Computed values

tetragonal Zn8PdPt (P4/m, no. 83) | r²SCAN+SOC | cell volume per atom 13.9 Å³ per atom
trigonal CaMg2Sb2O8 (P-3, no. 147) | r²SCAN+rVV10 | cell volume per atom 15.9 Å³ per atom
InZrAg (P63/mmc) | HSE | bulk modulus B_0 102 GPa
ZnCd3Al4As4O4 (P1) | HSE | formation enthalpy -1.04 eV atom⁻¹
rhombohedral CdZn4S5 (R3m, no. 160) | PET-OMAD-S (machine-learned potential) | cell volume per atom 20.3 Å³ per atom
rhombohedral Al2Ni3In (R-3m, no. 166) | mBEEF | density of electronic states g(E) within roughly 0.2 eV on either side of the Fermi level 0.358 states/eV per atom
W2Nb (Cmcm), +2.4% biaxial strain in the (100) plane | HSE | cell volume per atom 16.9 Å³ per atom
orthorhombic Sn2HfSiO8 (Cmmm, no. 65) | GGA-PBEsol | theoretical lowest direct bandgap 2.174 eV
ZnCrF6 (R-3) | MS-B86bl | largest local magnetic moment (spin contribution) 2.006 Bohr magnetons
tetragonal tantalum diboride (TaB2) (I4_1/amd, no. 141) | GGA-PBEsol | electron-phonon resistivity at 300 K 8.3 micro-ohm cm; vs observed: TaB2 (P6/mmm): resistivity 14 μΩ cm (298 K, probably sintered sample)
rhombohedral KLa2FeO6 (R-3, no. 148) | optPBE-vdW | cell volume per atom 14.6 Å³ per atom
orthorhombic In4Ga2P3As3 (Pmm2, no. 25) | HSE | cell volume per atom 25.2 Å³ per atom